Q: What does transition-state theory on rev-vdW-DF2 with r²SCAN+rVV10's prefactor give for a single H adatom on clean NiSi(010) (Pnma setting with b as the shortest axis) (remark: the same calculation in r2SCAN+rVV10 missed its lab check on barriers; probably depends on the cell's size; the thin slab distorts; the surface is metastable, as it has a lower form)?
A: The site-to-site jump frequency per path along the second-easiest direction at 25 °C is 570 s⁻¹, the site-to-site jump frequency per path along the second-easiest direction at 100 °C is 69000 s⁻¹, the site-to-site jump frequency per path along the second-easiest direction at 250 °C is 1.7e+07 s⁻¹ and the site-to-site jump frequency per path along the second-easiest direction at 400 °C is 3.6e+08 s⁻¹.